Calculated properties

Within r2SCAN, a 2D form of rhombohedral manganese gallium sulfide (R3m, no. 160) (1 ML) is found to have a near-Fermi-level density of states (DOS, window half-width ≈ 0.2 eV) of 0.226 states/eV per atom, a spin polarization near E$_{F}$ of 24.64 % and a highest spin moment of any atom of 4.134 μ_B. Within BLYP, the (110) surface of MgLa2Y (P4mm) (10.4 Å film) is found to have a near-Fermi-level density of states (DOS, window half-width ≈ 0.2 eV) of 1.434 states/eV per atom. A (110)-oriented surface of orthorhombic Ag$_{3}$Cu$_{7}$ (Pmmm, no. 47) (slab thickness = 6.1 Å) was studied in HSE06 (remark: doubtful), where its near-Fermi-level density of states (DOS, window half-width ≈ 0.2 eV) equals 0.325 states/eV per atom. Within r2SCAN, a (0001)-oriented film of Sc$_{4}$Pd$_{2}$Ag (≈15-Å-thick layer with the outermost Sc substituted by Zr, indices in the ordered crystal's lattice basis) is found to have a near-Fermi-level density of states (DOS, window half-width ≈ 0.2 eV) of 0.937 states/eV per atom.